* In-Ga-Zn oxide (amorphous, 2:1:1 metal atomic ratio), O atom (bonded to 2 In and 1 Ga; 3.51 Å from the defect) at an O vacancy with one H 2.3 Å away (charge -1; as H on metal; the missing O was bonded to 1 In and 2 Ga; the metals nearest to the vacant site are Ga at 1.7 Å, In at 1.7 Å, Ga at 2.2 Å, Zn at 3.2 Å and In at 3.2 Å): r²SCAN (remark: such values missed their lab check; a learned potential made the glass; it may ionize in a larger cell; metals trap two of the electrons, and in HSE06 such forms are almost never as stable as charge +1) ¹⁷O QCC (C_Q) 5.25 MHz, η (EFG) 0.34
* the aqueous half-reaction [WO2Cl2(OH)(H2O)]⁻ + e⁻ ⇌ [WOCl2(OH)3]²⁻: ωB97M-V/SMD//B3LYP-D4 with no outer waters and a literature proton hydration energy (remark: this method missed its lab check; the method's mean absolute error on like measurements is 0.49 V) E°_red (vs. SHE) -0.63 V
* gas-phase formation of Pt(CH3)F5 and Ga(CH3)2F from PtF6 and Ga(CH3)3 via ligand exchange: r2SCAN-D4//ωB97X-D3(BJ) (remark: not checked against measurements; a species has a lower, rearranged form; strong spin-orbit coupling is left out; a species is a high-lying triplet, not what would really form) molar reaction enthalpy Δ_rH at T = 298 K -205.1 kJ/mol
* the reaction SiH3CH3* → CH3* + SiH3* on Si-terminated C54-TiSi2(111) precovered with 8.8 Br per nm², 1.36 nm² cell: optB88-vdW//rev-vdW-DF2 (remark: the same calculation in rev-vdW-DF2 missed its lab check on clean surfaces' barriers; the surface itself rearranges; an adsorbed state may be short-lived; the layer has a lower arrangement that the search missed; the search may have missed a lower arrangement of the layer; may include a further rebuilding of the surface; the layer is metastable; only an estimate, as no saddle converged) forward activation barrier from the adsorbed reactant 2.39 eV
* Si–H bond-breaking reaction of silicon with HF in aqueous media (cluster model: SiH(SiH3)2–H), 6 additional explicit water molecules, 1 M etchant, associative mechanism: ωB97M-V/SMD//B3LYP-D4 (remark: this method missed its lab check) effective activation Gibbs energy at 25 °C (maximum rise above the lowest preceding minimum, reactants included) 83.9 kJ/mol, log10(k_Eyring/s⁻¹) per bond at 25 °C with 1 mol/L etchant -1.9, log_10 of the per-bond second-order Eyring rate constant (M⁻¹ s⁻¹) at 25 °C in the dilute limit -1.9
* Si(110), with one H on each top Si atom, C atom (in C5H3F6O2; bonded to H and 2 C) of reacted hexafluoroacetylacetone (enol) (turned into C5H3F6O2 (with H from the slab, on Si)), coverage 0.80 per nm²: PBEsol ΔSCF on r2SCAN+rVV10 geometries (remark: not checked against measurements; other products may be lower) C 1s binding energy minus that of C attached to H and 2 C in gas-phase hexafluoroacetylacetone -2.19 eV
* In-Ga-Zn oxide (amorphous, 5:1:6 metal atomic ratio), Zn atom (bonded to 5 O; 3.90 Å from the defect) at an O vacancy (charge 0; the missing O was bonded to 2 In and 2 Zn; nearest metals In at 1.6 Å, In at 1.9 Å, Zn at 2.3 Å, Zn at 2.7 Å and Zn at 2.9 Å): HSE06 on r2SCAN geometries (remark: such values missed their lab check; a learned potential made the glass; the sign means little, as η is near 1) nuclear quadrupole coupling constant C_Q of ⁶⁷Zn -14.2 MHz
* amorphous In-Ga-Zn oxide (In:Ga:Zn = 1:2:1), defect-free, quenched sample 6: LAK ΔSCF on r2SCAN geometries (remark: such values missed their lab check; a learned potential made the glass) Δ[E_B(O 1s) − E_B(In 3d)] (mean binding energies, relative to crystalline In2O3) 0.21 eV, change in mean [BE(O 1s) − BE(Ga 2p)] vs. crystalline β-Ga2O3 -0.24 eV, Δ[E_B(O 1s) − E_B(Zn 2p)] (mean binding energies, relative to crystalline ZnO) -0.28 eV
* Ga7AlAs8 (F-43m), Ta on Al's site, an ordered alloy, in the growth that favours it most, with chemical potentials relative to the elements of -0.51 eV for Ta and -0.49 eV for Al: r2SCAN with HSE06 band edges (remark: the defect may not keep this charge in a larger cell; not checked against measurements) formation energy at the VBM for charge state -1 4.53 eV
* a-Hf2Si2O5N2, reaction Hf-O + H2 → Hf-H + H-O of one molecule with one Hf-O bond, one scissile bond of 2.21 Å selected for a low-lying transition state, with 6 O around the target Hf and 3 Hf around the leaving O, whose other bonds are at 99° and 137° to it: PBE0-D3(BJ) on r2SCAN+rVV10 geometries (remark: a learned potential made the glass) calculated E_g (Γ point, unreacted cell without the molecule) 4.85 eV, calculated band gap E_g of the simulation cell (Γ point, pre-reactive complex) 4.89 eV
* near-interface O vacancy in interface model 2 of SiO2 on Si(001), 1.4 Å into the Si from interface 1, total charge 0, reaction: Si-Si + HCl → Si-Cl + H-Si: r²SCAN (remark: one path at one site in one model; may include a change elsewhere in the stack; only H's modes are counted; not checked against measurements) ZPE correction to the forward barrier (H) -0.097 eV, ΔZPE of the forward barrier for D -0.069 eV, zero-point energy correction to the reverse barrier for hydrogen -0.107 eV, zero-point contribution to the barrier of the back reaction with deuterium -0.075 eV, zero-point energy contribution to ΔE of reaction, with hydrogen 0.010 eV, reaction ZPE change, products minus reactants, with D 0.007 eV
* protolytic elimination of CH4 from In(CH3)(NH2)2 + NH3 to form In(NH2)3 in the gas phase: ωB97M-V//ωB97X-D3(BJ) (remark: this method missed its lab check on activation energies) enthalpy of activation at 298 K (singlet pathway, from separated reactants) 104.4 kJ/mol
* SiF3CH3(ads) on the mixed Ni–Si termination of NiSi(010) (unit cell edges b < a < c): r2SCAN+rVV10//rev-vdW-DF2 (remark: the same calculation in rev-vdW-DF2 missed its lab check) adsorption energy E_ads (negative = bound) -0.33 eV, formation energy referenced to gas-phase CH4, SiH4, HF and H2 -4.45 eV
* Co (cobalt) (P63/mmc), self-supporting film (orientation (10-10), thickness 1.7 nm), 16 atomic layers thick, both Co surface layers 0.71 Å above the subsurface layer as cut, current in the [0001] direction at 300 K: GGA-PBEsol (remark: not checked against measurements) width-normalized ballistic conductance 23.5 G₀/nm, conductance per unit cross-section in the ballistic limit 1.07 ×10¹⁵ S/m², bulk-normalized ballistic conductance per area 0.771, σ/σ_bulk in the constant relaxation time approximation with τ = τ_bulk 0.653, G↑/(G↑ + G↓) in the ballistic limit (↑ = majority spin) 34 %
* antipolar orthorhombic (Pbca) Hf0.5Zr0.5O2 with Al on 3.12% of the cation sites, Gd on 3.12% of the cation sites and compensating vacancies on 1.56% of the O sites, stress-free, one quasi-random Hf15Zr15AlGdO63 cell: r2SCAN+rVV10 (remark: not checked against measurements) shortest lattice parameter of the pseudocubic cell 5.019 Å, intermediate pseudocubic lattice constant 5.076 Å, longest pseudocubic lattice constant 5.235 Å
* reaction Mo((CH3)3CN)2(N(CH3)2)2(g) → Mo(s) + 4/3 (CH3)3CNH2(g) + 2/3 CH3C(CH2)CH3(g) + 2 CH3NCH2(g) + 1/3 N2(g): RPBE//rev-vdW-DF2 (remark: this method missed its lab check, putting depositions too far uphill) reaction energy from total electronic energies 1.07 eV, reaction free energy ΔG(T = 200 °C, p_i = 1 bar for each gas) -1.62 eV, reaction free energy ΔG(T = 300 °C, p_i = 1 bar for each gas) -2.14 eV, reaction free energy ΔG(T = 400 °C, p_i = 1 bar for each gas) -2.65 eV
* [Mn(C6H5N3)(H2O)5]²⁺(aq) ⇌ [Mn(C6H4N3)(H2O)5]⁺(aq) + H⁺(aq), ligand, in any protonation state: benzotriazole: r2SCAN-D4/SMD//B3LYP-D4 with no outer waters and a literature proton hydration energy (remark: the same calculation in ωB97M-V/SMD missed its lab check; the method's mean absolute error on like measurements is 4.0 log units; a structure keeps a stray imaginary mode) pKa value at 25 °C 5.2
* freestanding (0001)-oriented α-Al2O3 (corundum structure, R-3c) film 7 cation layers thick, Miller indices w.r.t. a = 4.8, b = 4.8, c = 13.0 Å, 2 by 2 supercell, clean, 1 In_Al per 78 Å², dopants in the middle of the film: r2SCAN on r2SCAN+rVV10 geometries (remark: not checked against measurements) solution energy (taking up bixbyite In2O3 and giving off corundum) 1.493 eV per In, doping-induced change in vacuum-level offset (absolute value) 0.21 eV
* CHC adlayer on the Al/Cu-terminated (001) surface of η2-CuAl (axis setting b < c < a), cell cross-section 1.23 nm^2: rev-vdW-DF2 (remark: the surface itself rearranges; at best metastable in rev-vdW-DF2; may be far too high, as forms that rebuild the surface were set aside) electron work function at a surface coverage of 12.2 nm⁻² 3.34 eV, average QTAIM (Bader) charge per adsorbate at 12.2 nm⁻² -1.14 e
* indium gallium oxide (amorphous, 1 In per 2 Ga), O atom (bonded to 3 In and 1 Ga; 2.80 Å from the defect) at an O vacancy (charge +2; the missing O was bonded to 2 In and 2 Ga; nearest metals In at 2.0 Å, Ga at 2.3 Å, Ga at 2.4 Å, In at 2.5 Å and In at 3.5 Å): HSE06 on r2SCAN geometries (remark: such values missed their lab check; a learned potential made the glass) ¹⁷O QCC (C_Q) 2.26 MHz
* AlH(CH3)/CoAl(110) adsorption system (Al/Co-terminated, 3.3 PF3/nm² preadsorbed), cell cross-section 0.91 nm^2: rev-vdW-DF2 (remark: a bond is so stretched that an adsorbate may be little more than its pieces) Bader charge on the adsorbate (net) 0.79 e, Δφ on adsorption -0.29 eV, upper end of the adsorbate's harmonic vibrational spectrum 3027 cm⁻¹
* a-La2Si2O7, one Ar atom, min.-energy site, 1 cell, d(center–nearest atom) = 2.22 Å in pristine glass, min. contact d(Ar···O) = 2.84 Å: r2SCAN on r2SCAN+rVV10 geometries (remark: not checked against measurements; a learned potential made the glass; bonds of the glass change) solution energy (relative to the free gas, negative if bound) 0.69 eV
* Te-substituted AlN (P63mc, N-site dopant fraction 2.78%, dopant concentration 1.3×10²¹ cm⁻³), supercell with periodic neutral dopants, lattice constants from r2SCAN for the undoped host, m site, no spin-orbit: HSE06 on r2SCAN geometries (remark: not checked against measurements; the valence band edge is ill-defined) calculated mean position of the second-lowest minority-spin-channel impurity band within the gap with respect to the valence-band top 0.81 eV, calculated E_bottom of the second-lowest minority-spin in-gap impurity band measured from the VBM 0.60 eV, calculated upper band edge of the second-lowest minority-spin defect band in the gap, relative to the valence band top 1.13 eV, occupation of the second-lowest minority-spin in-gap impurity band 100 %, tellurium fraction of the 2nd-lowest minority-spin impurity band in the gap 42 %, weight of the second-lowest minority-spin in-gap impurity band on the atoms neighboring Te 7.0 %
* Mo diffusion along the coincidence interface of Ru(0001) with β-Si3N4(0001), matched at 25:3 surface cells, rotated by 30°, Si3N4 strained by 2.6% and 2.6%: GGA-PBEsol (remark: the same calculation in r2SCAN missed its lab check; an idealized interface) activation energy for diffusion along [2-1-10] (including any defect formation energy) 3.94 eV, activation energy for diffusion along [01-10] (including any defect formation energy) 3.94 eV, activation energy difference relative to bulk diffusion, along the easiest direction -1.62 eV, Q_gb − Q_v + E_seg (minimum over directions, E_seg < 0 for segregation) -2.12 eV